{"formula": "threefold-coordinated oxygen vacancy adjacent to Sn in HfO₂ at Δμ(O) = −3 eV", "xc": "VASP (PBEsol, Makov-Payne)", "remark": "Fermi level 2 eV below the conduction edge", "formation energy [eV]": 1.77}